Simulation summary

Calculations on Ba₂IrO₃ (space group Immm) with DFT-r2SCAN yield an average volume per atom of 17.4 Å^3/atom.